We ran PBEsol on NaAg3ZrSeS3 in #160 and found that its orientationally averaged electronic relative permittivity εr,∞ is 5.586 and its polarization-averaged long-wavelength refractive index is 2.363.
When Na2LiSc6Nb3N12 in #42 is calculated with r2SCAN+D3(BJ), the orientationally averaged electronic relative permittivity εr,∞ is 8.773 and the polarization-averaged long-wavelength refractive index is 2.962.